With DFT (r2SCAN), we obtain for BaPd6As2 in P4/mmm an EFG tensor eigenvalue V$_{zz}$ for Ba of -8.75 ×10²¹ V/m², a Ba-site field-gradient asymmetry parameter of 0.00, an absolute value of eQV_zz/h at the barium nucleus of 49.9 MHz, a highest NQR transition frequency for Ba of 25.0 MHz, an EFG tensor eigenvalue V$_{zz}$ for As of 1.34 ×10²¹ V/m² and an As-site field-gradient asymmetry parameter of 0.00.
With DFT (r2SCAN), we obtain for Rb$_2$AgCl$_2$F$_2$ in I4/mmm, #139 an unscreened Drude ħω_p of 1.60 eV, a smallest principal Drude plasma energy ħω_p of 0.28 eV, an energy of the lowest-lying plasmon of 1.49 eV, an onset of interband transitions of 0.38 eV, a transparency window width above the plasmon energy of 6.68 eV and a solar absorptance α$_s$ (opaque) of 81 %.